Simulation summary

With HSE06//r2SCAN+rVV10, we obtain for the removal of one surface atom as GeH(g) on dimerized Si0.5Ge0.5(100) (2×1) with one H at each end of every dimer, after O adsorption at an areal density of 13.1 atoms per nm² (periodic surface cell, 1.23 nm² in area) (remark: not checked against measurements; a rebuilt layer, which a real surface needn't reach; an upper bound; one random arrangement of the alloy) a lowest removal energy found among the sites, with any ligands supplied by the surface of 3.25 eV. Calculations on the removal of one surface atom as AlI(g) on initially clean Al(110) after adsorption of 4.4 I atoms per nm² (periodic surface cell, 0.90 nm² in area) with rev-vdW-DF2//r2SCAN+rVV10 (remark: not checked against measurements; an upper bound) yield a lowest removal energy found among the sites, with any ligands supplied by the surface of 2.37 eV. Calculations on the removal of one surface atom as SiCl2(g) on HCl/Si(100) at a coverage of 3.4 HCl per nm², starting from the clean p(2×2) buckled-dimer surface (periodic surface cell, 1.18 nm² in area) with RPBE//r2SCAN+rVV10 (remark: not checked against measurements; an upper bound) yield a lowest removal energy found among the sites, with any ligands supplied by the surface of 4.29 eV. Calculations on the removal of one surface atom as NH3(g) on AlN(10-10), with one OH on each top Al and one H on each top N, after adsorbing 1.1 HF per nm² (0.93 nm² cell) with RPBE//r2SCAN+rVV10 (remark: not checked against measurements; a rebuilt layer, which a real surface needn't reach; an upper bound; the starting surface has a lower form) yield a lowest removal energy found among the sites, with any ligands supplied by the surface of 0.20 eV. With HSE06//r2SCAN+rVV10, we obtain for the removal of one surface atom as H2O(g) on hydroxylated bixbyite In2O3(111) slab with 3.4 OH_br per nm² plus 4.5 adsorbed HCl per nm² (periodic surface cell, 1.78 nm² in area) (remark: not checked against measurements; a rebuilt layer, which a real surface needn't reach; an upper bound) a lowest removal energy found among the sites, with any ligands supplied by the surface of 0.56 eV. Calculations on the removal of one surface atom as MgF2(g) on initially bare MgO(100), after replacing 5.7 O per nm² by 2 F each (periodic surface cell, 1.41 nm² in area) with HSE06//r2SCAN+rVV10 (remark: not checked against measurements; a rebuilt layer, which a real surface needn't reach; an upper bound) yield a lowest removal energy found among the sites, with any ligands supplied by the surface of 5.19 eV. With r2SCAN+rVV10, we obtain for the removal of one surface atom as SiCl4(g) on α-quartz SiO2(0001) with 9.7 geminal silanols per nm², after replacing 6.3 OH per nm² by Cl (periodic surface cell, 1.44 nm² in area) (remark: not checked against measurements; an upper bound) a lowest removal energy found among the sites, with any ligands supplied by the surface of 4.16 eV. With RPBE//r2SCAN+rVV10, we obtain for the removal of one surface atom as SiCl4(g) on reconstructed clean β-Si3N4(0001) surface after replacement of 1.3 N atoms per nm² with 3 Cl each (periodic surface cell, 1.50 nm² in area) (remark: not checked against measurements; a rebuilt layer, which a real surface needn't reach; an upper bound) a lowest removal energy found among the sites, with any ligands supplied by the surface of 7.80 eV. Calculations on the removal of one surface atom as H2O(g) on initially bare rutile SnO2(110), after adsorbing 3.1 HCl per nm² (1.29 nm² cell) with r2SCAN+rVV10 (remark: not checked against measurements; an upper bound; sensitive to the slab's thickness) yield a lowest removal energy found among the sites, with any ligands supplied by the surface of 3.70 eV. Calculations on the removal of one surface atom as TiF4(g) on hydroxylated anatase TiO2(001), with 4.7 terminal OH per nm², after replacing 4.7 OH per nm² by F (periodic surface cell, 1.28 nm² in area) with r2SCAN+rVV10 (remark: not checked against measurements; an upper bound) yield a lowest removal energy found among the sites, with any ligands supplied by the surface of 6.27 eV. With HSE06//r2SCAN+rVV10, we obtain for the removal of one surface atom as AlBr3(g) on OH-covered am-Al2O3 in a rearranged geometry, with 5.4 × 10¹⁴ OH/cm² replaced by Br (periodic surface cell, 1.11 nm² in area) (remark: not checked against measurements; a rebuilt layer, which a real surface needn't reach; an upper bound; one patch of a glass that a learned potential made) a lowest removal energy found among the sites, with any ligands supplied by the surface of 4.14 eV. Calculations on the removal of one surface atom as Ge(g) on Ge(100) slab with O surface coverage of 6.3 atoms per square nanometre, built from the bare p(2×2) surface with buckled dimers (periodic surface cell, 1.28 nm² in area) with RPBE//r2SCAN+rVV10 (remark: not checked against measurements; a rebuilt layer, which a real surface needn't reach; an upper bound) yield a lowest removal energy found among the sites, with any ligands supplied by the surface of 4.20 eV. With RPBE//r2SCAN+rVV10, we obtain for the removal of one surface atom as MoO3(g) on monolayer MoS2, after replacing 2.9 S per nm² by 2 O each (1.40 nm² cell) (remark: not checked against measurements; a rebuilt layer, which a real surface needn't reach; an upper bound; this coverage is unstable against its neighbours, or a lower structure was missed) a lowest removal energy found among the sites, with any ligands supplied by the surface of 3.00 eV. Calculations on the removal of one surface atom as TiCl(g) on initially bare TiN(100), after adsorbing 8.4 Cl per nm² (0.71 nm² cell) with r2SCAN+rVV10 (remark: not checked against measurements; an upper bound) yield a lowest removal energy found among the sites, with any ligands supplied by the surface of 7.09 eV. Calculations on the removal of one surface atom as Mo(g) on Mo(110), with half a layer of O in threefold hollows (2×1) (1.12 nm² cell) with rev-vdW-DF2//r2SCAN+rVV10 (remark: not checked against measurements; an upper bound) yield a lowest removal energy found among the sites, with any ligands supplied by the surface of 8.26 eV. Calculations on the removal of one surface atom as HfF4(g) on rearranged configuration of F-bearing a-HfO2 after HF adsorption at 6.7 molecules/nm² (periodic surface cell, 1.20 nm² in area) with rev-vdW-DF2//r2SCAN+rVV10 (remark: not checked against measurements; a rebuilt layer, which a real surface needn't reach; an upper bound; one patch of a glass that a learned potential made) yield a lowest removal energy found among the sites, with any ligands supplied by the surface of 2.51 eV. With HSE06//r2SCAN+rVV10, we obtain for the removal of one surface atom as H2O(g) on initially clean wurtzite ZnO(10-10) surface after adsorption of 1.5 HF molecules per nm² (periodic surface cell, 1.34 nm² in area) (remark: not checked against measurements; an upper bound) a lowest removal energy found among the sites, with any ligands supplied by the surface of 1.88 eV. With rev-vdW-DF2//r2SCAN+rVV10, we obtain for the removal of one surface atom as H2O(g) on rearranged configuration of a-InGaZnO4 with surface OH after HF adsorption at 3.4 molecules/nm² (periodic surface cell, 1.16 nm² in area) (remark: not checked against measurements; a rebuilt layer, which a real surface needn't reach; an upper bound; one patch of a glass that a learned potential made) a lowest removal energy found among the sites, with any ligands supplied by the surface of 1.14 eV. With r2SCAN+rVV10, we obtain for the removal of one surface atom as Ni(g) on initially bare Ni(110), after adsorbing 1.5 H per nm² (0.68 nm² cell) (remark: not checked against measurements; an upper bound; its electronic state is in doubt) a lowest removal energy found among the sites, with any ligands supplied by the surface of 5.38 eV. Calculations on the removal of one surface atom as CF2(g) on initially clean diamond(100)-(2×1) with symmetric dimers after adsorption of 19.8 F atoms per nm² (periodic surface cell, 1.01 nm² in area) with RPBE//r2SCAN+rVV10 (remark: not checked against measurements; a rebuilt layer, which a real surface needn't reach; an upper bound; r2SCAN+rVV10's magnetism here may be an artefact; this coverage is unstable against its neighbours, or a lower structure was missed) yield a lowest removal energy found among the sites, with any ligands supplied by the surface of 0.03 eV. With r2SCAN+rVV10, we obtain for the removal of one surface atom as AgI(g) on initially clean Ag(111) after adsorption of 1.2 I atoms per nm² (periodic surface cell, 0.86 nm² in area) (remark: not checked against measurements; an upper bound) a lowest removal energy found among the sites, with any ligands supplied by the surface of 4.00 eV. With RPBE//r2SCAN+rVV10, we obtain for the removal of one surface atom as CuCl2(g) on initially clean Cu(110) after adsorption of 11.2 Cl atoms per nm² (periodic surface cell, 0.72 nm² in area) (remark: not checked against measurements; a rebuilt layer, which a real surface needn't reach; an upper bound) a lowest removal energy found among the sites, with any ligands supplied by the surface of -0.61 eV. Calculations on the removal of one surface atom as RuF5(g) on initially bare RuAl(110), after adsorbing 8.0 F per nm² (1.00 nm² cell) with r2SCAN+rVV10 (remark: not checked against measurements; a rebuilt layer, which a real surface needn't reach; an upper bound; its electronic state is in doubt; r2SCAN+rVV10's magnetism here may be an artefact) yield a lowest removal energy found among the sites, with any ligands supplied by the surface of 14.32 eV. With r2SCAN+rVV10, we obtain for the removal of one surface atom as ZrF4(g) on (-111) surface of monoclinic ZrO2, bare at first, then loaded with 10.5 HF per nm² (periodic surface cell, 1.33 nm² in area) (remark: not checked against measurements; a rebuilt layer, which a real surface needn't reach; an upper bound) a lowest removal energy found among the sites, with any ligands supplied by the surface of 3.05 eV.